At the LAK on r2SCAN geometries level, a Zn atom (bonded to 4 O and 1 H; to 4 O without the defect; 1.97 Å from the defect) at interstitial H (charge -1; as H on metal; nearest metals Ga at 1.8 Å, Zn at 1.8 Å, Zn at 2.0 Å, Ga at 2.7 Å and In at 3.5 Å) in amorphous InGaZnO4 (cooled at 270 K/ps) (remark: such values missed their lab check; a learned potential made the glass; usually not the lowest form at this charge) shows a ⁶⁷Zn NMR quadrupolar coupling parameter C_Q of 7.5 MHz.